Relaxed structures from a DFT study of HNMe2 adsorbed on chlorinated α-Al2O3(0001), with 5.1 terminal Cl and 5.1 bridging OH per nm²

They can include metastable forms and reference structures, such as a clean host or a free molecule. Learned potentials proposed many of the starting structures, and made any amorphous part.

A slab (Al56C2Cl14H21NO84), relaxed in r2SCAN+rVV10 with the first 49 atoms held:
178
Lattice="12.5758 0 0 -6.2879 10.891 0 0 0 33" pbc="T T F"
Cl 7.958 1.451 5
Cl 3.473 2.996 5
Cl -1.035 4.543 5
Cl 7.07 6.114 5
Cl 2.557 7.667 5
Cl -1.926 9.218 5
Cl 6.163 10.778 5.001
H 1.761 1.189 6.833
H 9.84 2.751 6.829
H 5.354 4.301 6.833
H 0.86 5.86 6.831
H -3.632 7.416 6.831
H 4.453 8.972 6.831
H -0.038 10.528 6.832
Al 7.937 1.525 7.087
Al 3.446 3.079 7.087
Al -1.046 4.635 7.087
Al 7.04 6.192 7.087
Al 2.547 7.748 7.087
Al -1.944 9.303 7.087
Al 6.141 10.86 7.087
O 1.212 1.088 7.631
O 9.296 2.645 7.631
O 4.805 4.2 7.631
O 0.312 5.756 7.629
O -4.177 7.312 7.631
O 3.905 8.868 7.629
O -0.585 10.424 7.63
O 10.987 0.624 7.8
O 3.785 1.535 7.829
O 6.496 2.179 7.801
O -0.706 3.09 7.828
O 2.005 3.735 7.8
O 7.378 4.646 7.828
O -2.487 5.291 7.801
O 2.886 6.202 7.827
O 5.598 6.847 7.8
O -1.605 7.758 7.828
O 1.106 8.403 7.801
O 6.479 9.314 7.828
O -3.385 9.959 7.801
O 1.988 10.87 7.827
Al 5.338 1.126 8.641
Al 0.847 2.682 8.64
Al 8.931 4.238 8.641
Al 4.44 5.794 8.639
Al -0.051 7.349 8.64
Al -4.543 8.906 8.641
Al 3.542 10.462 8.64
Al 2.731 0.521 8.986
Al 10.82 2.076 8.988
Al 6.329 3.631 8.987
Al 1.835 5.188 8.984
Al -2.656 6.742 8.987
Al 5.43 8.302 8.986
Al 0.938 9.857 8.985
O 4.307 0.079 9.881
O 6.747 0.548 9.915
O 9.608 0.965 9.919
O -0.186 1.635 9.877
O 2.256 2.106 9.904
O 5.118 2.522 9.924
O 7.901 3.19 9.886
O 10.336 3.659 9.911
O 0.628 4.08 9.918
O 3.409 4.748 9.88
O 5.849 5.213 9.915
O 8.711 5.632 9.925
O -1.083 6.303 9.882
O 1.357 6.772 9.912
O 4.22 7.187 9.924
O 7.001 7.856 9.882
O -3.135 8.323 9.915
O -0.272 8.745 9.925
O 2.51 9.415 9.88
O 4.95 9.879 9.91
O -4.764 10.292 9.919
Al 8.08 1.56 10.741
Al 3.574 3.115 10.732
Al -0.912 4.665 10.735
Al 7.176 6.224 10.733
Al 2.681 7.786 10.734
Al -1.813 9.339 10.734
Al 12.561 0.003 10.752
Al 5.409 1.032 11.24
Al 0.904 2.583 11.241
Al 4.506 5.7 11.242
Al 0.016 7.257 11.24
Al -4.481 8.814 11.244
Al 3.615 10.372 11.242
Al 9.01 4.124 11.257
O 1.107 0.938 12.049
O -0.628 3.202 12.047
O 8.359 0.072 12.057
O 11.209 0.472 12.069
O 3.871 1.628 12.054
O 6.73 2.049 12.071
O 9.189 2.509 12.132
O 2.236 3.6 12.067
O 4.675 4.07 12.105
O 7.465 4.737 12.068
O -2.258 5.165 12.075
O 0.189 5.636 12.104
O 2.968 6.293 12.064
O 5.833 6.711 12.073
O 8.272 7.182 12.112
O -1.52 7.854 12.065
O 1.341 8.27 12.072
O 3.783 8.735 12.102
O 6.567 9.407 12.073
O -3.147 9.82 12.072
O -0.709 10.293 12.106
Al 2.646 0.518 12.97
Al 6.243 3.627 12.992
Al 1.753 5.18 13
Al -2.732 6.742 12.996
Al 5.358 8.306 12.994
Al 0.868 9.856 12.994
Al 10.816 2.039 13.119
Al 8.142 1.474 13.326
Al 3.632 3.016 13.333
Al -0.849 4.581 13.321
Al 7.232 6.133 13.332
Al 2.753 7.694 13.331
Al -1.741 9.251 13.336
Al -6.246 10.856 13.371
O 6.977 0.42 14.179
O 9.644 1.072 14.206
O -0.34 1.496 14.236
O 2.474 1.962 14.169
O 5.189 2.614 14.162
O -1.998 3.562 14.213
O 0.697 4.173 14.154
O 6.077 5.082 14.189
O 8.783 5.736 14.181
O 1.6 6.645 14.195
O 4.302 7.276 14.16
O -2.894 8.197 14.197
O -0.185 8.843 14.168
O 5.199 9.734 14.209
O -4.671 10.394 14.159
O -1.214 6.185 14.338
O 2.4 9.3 14.334
O 7.752 3.068 14.356
O 3.269 4.602 14.361
O 6.873 7.72 14.358
O -2.105 10.841 14.358
Al 0.933 2.544 14.775
Al 5.534 1.066 14.88
Al 9.113 4.174 14.869
Al 4.622 5.725 14.883
Al 0.147 7.289 14.881
Al -4.353 8.845 14.868
Al 3.772 10.434 14.876
H 7.185 2.97 15.139
H 2.699 4.456 15.136
H -1.769 6.081 15.129
H 6.305 7.621 15.14
H 1.845 9.208 15.125
H -2.706 10.769 15.118
Cl 1.234 2.836 16.912
Cl 5.553 1.161 16.987
Cl 9.076 4.175 16.997
Cl 4.638 5.821 16.988
Cl 0.075 7.311 16.988
Cl -4.409 8.917 16.986
Cl 3.508 10.289 17.004
H -0.615 2.267 17.821
H 10.637 1.27 17.924
H 0.071 0.023 18.004
N 11.415 1.67 18.468
C -0.272 0.554 18.888
H 10.271 3.272 19.202
H 0.579 0.976 19.417
H 5.452 10.773 19.53
C 10.906 2.484 19.597
H -0.819 2.913 20.121
H 10.34 1.839 20.265

A slab (Al56C2Cl14H21NO84), relaxed in r2SCAN+rVV10 with the first 49 atoms held:
178
Lattice="12.5758 0 0 -6.2879 10.891 0 0 0 33" pbc="T T F"
Cl 7.958 1.451 5
Cl 3.473 2.996 5
Cl -1.035 4.543 5
Cl 7.07 6.114 5
Cl 2.557 7.667 5
Cl -1.926 9.218 5
Cl 6.163 10.778 5.001
H 1.761 1.189 6.833
H 9.84 2.751 6.829
H 5.354 4.301 6.833
H 0.86 5.86 6.831
H -3.632 7.416 6.831
H 4.453 8.972 6.831
H -0.038 10.528 6.832
Al 7.937 1.525 7.087
Al 3.446 3.079 7.087
Al -1.046 4.635 7.087
Al 7.04 6.192 7.087
Al 2.547 7.748 7.087
Al -1.944 9.303 7.087
Al 6.141 10.86 7.087
O 1.212 1.088 7.631
O 9.296 2.645 7.631
O 4.805 4.2 7.631
O 0.312 5.756 7.629
O -4.177 7.312 7.631
O 3.905 8.868 7.629
O -0.585 10.424 7.63
O 10.987 0.624 7.8
O 3.785 1.535 7.829
O 6.496 2.179 7.801
O -0.706 3.09 7.828
O 2.005 3.735 7.8
O 7.378 4.646 7.828
O -2.487 5.291 7.801
O 2.886 6.202 7.827
O 5.598 6.847 7.8
O -1.605 7.758 7.828
O 1.106 8.403 7.801
O 6.479 9.314 7.828
O -3.385 9.959 7.801
O 1.988 10.87 7.827
Al 5.338 1.126 8.641
Al 0.847 2.682 8.64
Al 8.931 4.238 8.641
Al 4.44 5.794 8.639
Al -0.051 7.349 8.64
Al -4.543 8.906 8.641
Al 3.542 10.462 8.64
Al 2.731 0.521 8.985
Al 10.82 2.076 8.988
Al 6.329 3.631 8.988
Al 1.835 5.187 8.984
Al -2.656 6.742 8.987
Al 5.43 8.302 8.986
Al 0.938 9.857 8.985
O 4.307 0.079 9.88
O 6.748 0.548 9.915
O 9.608 0.965 9.92
O -0.186 1.635 9.877
O 2.255 2.107 9.903
O 5.119 2.522 9.923
O 7.902 3.189 9.887
O 10.336 3.659 9.913
O 0.627 4.08 9.919
O 3.409 4.748 9.88
O 5.848 5.212 9.915
O 8.712 5.632 9.924
O -1.083 6.303 9.883
O 1.357 6.771 9.912
O 4.22 7.187 9.924
O 7.001 7.855 9.882
O -3.135 8.323 9.915
O -0.273 8.744 9.925
O 2.509 9.415 9.88
O 4.95 9.879 9.91
O -4.764 10.292 9.918
Al 12.561 0.003 10.749
Al 8.08 1.56 10.743
Al 3.575 3.115 10.731
Al -0.912 4.665 10.738
Al 7.176 6.223 10.733
Al 2.68 7.786 10.733
Al -1.813 9.339 10.734
Al 5.411 1.032 11.24
Al 0.903 2.585 11.241
Al 4.506 5.699 11.242
Al 0.015 7.256 11.242
Al -4.481 8.813 11.242
Al 3.614 10.373 11.242
Al 9.011 4.123 11.259
O 1.106 0.938 12.046
O 8.359 0.072 12.059
O 11.209 0.472 12.07
O 3.872 1.629 12.051
O 6.73 2.048 12.073
O 9.19 2.507 12.135
O -0.628 3.202 12.051
O 2.236 3.601 12.067
O 4.676 4.07 12.106
O 7.464 4.736 12.066
O -2.257 5.165 12.076
O 0.189 5.636 12.107
O 2.968 6.292 12.064
O 5.834 6.71 12.072
O 8.273 7.183 12.112
O -1.522 7.853 12.068
O 1.34 8.269 12.072
O 3.782 8.735 12.101
O 6.567 9.407 12.07
O -3.147 9.819 12.071
O -0.709 10.293 12.106
Al 2.647 0.52 12.964
Al 6.244 3.626 12.993
Al 1.753 5.179 13.002
Al -2.733 6.74 12.998
Al 5.357 8.306 12.988
Al 0.867 9.856 12.995
Al 10.814 2.04 13.126
Al 8.143 1.474 13.331
Al 3.633 3.016 13.332
Al -0.85 4.58 13.326
Al 7.233 6.131 13.33
Al 2.753 7.692 13.329
Al -1.742 9.25 13.336
Al -6.247 10.859 13.364
O 6.977 0.421 14.182
O 9.644 1.066 14.212
O -0.338 1.494 14.239
O 2.474 1.96 14.162
O 5.19 2.614 14.163
O -2.002 3.562 14.216
O 0.697 4.172 14.16
O 6.077 5.081 14.188
O 8.783 5.736 14.175
O 1.601 6.645 14.195
O 4.303 7.277 14.157
O -2.896 8.2 14.204
O -0.186 8.842 14.167
O 5.205 9.731 14.204
O -4.672 10.398 14.154
O -1.214 6.184 14.345
O 2.398 9.299 14.331
O 7.755 3.069 14.358
O 3.271 4.601 14.362
O 6.873 7.717 14.358
O -2.107 10.842 14.35
Al 0.936 2.542 14.776
Al 5.532 1.065 14.88
Al 9.113 4.181 14.884
Al 4.623 5.726 14.882
Al 0.148 7.29 14.882
Al -4.361 8.849 14.856
Al 3.776 10.424 14.872
H 7.189 2.972 15.143
H 2.704 4.45 15.139
H -1.763 6.073 15.138
H 6.296 7.62 15.135
H 1.848 9.198 15.125
H -2.707 10.774 15.11
Cl 1.276 2.816 16.91
Cl 5.517 1.137 16.988
Cl 9.058 4.235 17.001
Cl 4.644 5.833 16.987
Cl 0.091 7.332 16.988
Cl -4.463 8.971 16.981
Cl 3.555 10.207 17
H 11.74 0.007 17.877
H 0.402 1.117 17.877
H 10.889 2.208 17.901
N -0.336 0.692 18.466
C 11.278 1.77 18.816
H -5.334 10.144 19.288
H 10.465 1.338 19.394
H -0.771 2.528 19.39
C 0.266 0.016 19.639
H 0.795 0.758 20.231
H 5.758 10.456 20.227
